Computed values

S2Se2SnW in P-3m1 was studied in rVV10, where its E_form equals -0.31 eV atom⁻¹.
Within PBEsol, Ti4VIn3 in I4/mmm is found to have an E_form of -0.15 eV atom⁻¹.
Within optB86b-vdW, O6TiW2 in P-6m2 (remark: doubtful: it includes the strain energy of another functional's geometry) is found to have an E_form of -2.28 eV atom⁻¹.
TaRh2 in Cmmm was studied in revTPSS (remark: doubtful: it includes the strain energy of another functional's geometry), where its E_form equals -0.59 eV atom⁻¹.